First-principles data

Within r2SCAN, B on Si's site with added H near the interface of SiO2 on Si0.75Ge0.25(001) strained to Si (d_int = 3.5 Å (in Si0.75Ge0.25, from interface #1)) (remark: one site in one model; shallow levels aren't counted) is found to have a stable charge across the gap of Si0.75Ge0.25 of 0.00 e.